Calculated properties

Compound & Case & Theory & Remark & FS energy referenced to the separated reactants, neutral dangling bond and gas-phase H2O [eV] \\
\hline
near-interface Si dangling bond with three Si back-bonds at HfO2/Si(001) & 0.7 Å into the Si from interface 2, the lower (001) face of Si against HfO2, total charge 0, reaction: Si• + H2O → Si-OH + H & HISS & one path at one site in one model; the released atom ends up bonded, not free; an end point may not be fully relaxed; the path dips below its end; not checked against measurements & -0.99 \\
a Ge dangling bond (backed by two Ge and one O) near the interface of Al2O3 on Ge(001) & 0.3 Å into the Ge from interface 2, the lower (001) face of Ge against Al2O3, total charge 0, reaction: Ge• + H2O → Ge-OH + H & HISS & one path at one site in one model; the bonds that change differ from those named; the released atom ends up bonded, not free; not checked against measurements & 0.25 \\
a Si dangling bond (backed by two Si and one O) near the interface of HfSiO4 on Si(001) & 0.6 Å into the Si from interface 2, the lower (001) face of Si against HfSiO4, total charge 0, reaction: Si• + H2O → Si-OH + H & RPBE & one path at one site in one model; the bonds that change differ from those named; the released atom ends up bonded, not free; the products have a lower arrangement; not checked against measurements & 0.29 \\
Si_2O≡Si dangling bond near the Si(001)/SiO2 interface & 1.2 Å into the Si from interface 1, total charge 0, reaction: Si• + H2O → Si-OH + H & HISS & one path at one site in one model; the released atom ends up bonded, not free; an end point may not be fully relaxed; not checked against measurements & -0.86 \\
Si dangling bond (backed by two O and one Ge) near the interface of SiO2 on Ge(001) & 1.1 Å into the amorphous SiO2 from interface 2, total charge 0, reaction: Si• + H2O → Si-OH + H & hybrid DFT (HSE06) & one path at one site in one model; the bonds that change differ from those named; the released atom ends up bonded, not free; an end point may not be fully relaxed; the path dips below its end; not checked against measurements & -0.54 \\
a Si dangling bond (backed by two N and one O) near the interface of Si4O5N2 on Si(001) & 1.9 Å into the amorphous Si4O5N2 from interface 1, total charge 0, reaction: Si• + H2O → Si-OH + H & RPBE & one path at one site in one model; an end point may not be fully relaxed; not checked against measurements & 0.26 \\
Si dangling bond with two C back-bonds and one N back-bond near the nitridated SiO$_{2}$/4H-SiC(11$\bar{2}$0) interface & 0.6 Å into the 4H-SiC from interface 1, total charge 0, reaction: Si• + H2O → Si-OH + H & RPBE & one path at one site in one model; an end point may not be fully relaxed; the path dips below its end; not checked against measurements & 0.78 \\
dangling bond of C3≡Si• type near the Al2O3/4H-SiC(0001) interface & 0.8 Å into the 4H-SiC from interface 1, the Si face, (0001), of 4H-SiC against Al2O3, total charge 0, reaction: Si• + H2O → Si-OH + H & r²SCAN+rVV10 & one path at one site in one model; an end point may not be fully relaxed; the path dips below its end; not checked against measurements & -0.92 \\
a Ge dangling bond (backed by three Ge) near the interface of GeO2 on Ge(001) & 1.5 Å into the Ge from interface 2, total charge 0, reaction: Ge• + H2O → Ge-OH + H & DFT (r2SCAN) & one path at one site in one model; the released atom ends up bonded, not free; an end point may not be fully relaxed; the path dips below its end; not checked against measurements & 0.94 \\
Ga DB backed by three N atoms near the interface of SiO2 with the polar faces of Al0.25Ga0.75N & 0.6 Å into the Al0.25Ga0.75N from interface 1, the metal face, (0001), of Al0.25Ga0.75N against SiO2, total charge 0, reaction: Ga• + H2O → Ga-OH + H & r²SCAN+rVV10 & one path at one site in one model; the released atom ends up bonded, not free; may include a change elsewhere in the stack; the products have a lower arrangement; not checked against measurements & -0.18 \\
As_2O≡Ga• centre near the interface of Al2O3 on Ga-terminated GaAs(001) & 0.8 Å into the GaAs from interface 1, the upper cation-terminated (001) face of GaAs against Al2O3, total charge 0, reaction: Ga• + H2O → Ga-OH + H & r²SCAN+rVV10 & one path at one site in one model; the released atom ends up bonded, not free; an end point may not be fully relaxed; the products have a lower arrangement; not checked against measurements & -0.32 \\